monoclinic HfO2 [P21/c], Sc(Hf)-N(O) associate; HSE06 (remark: N_O–Sc_Hf(+4) has rearranged away from the named sites; the host may rearrange around N_O(+6); N_O(+6) may not be converged; the host may rearrange around Sc_Hf(+1)); E_b (Fermi level at the host's own trapped hole's level, > 0 is attractive) 1.15 eV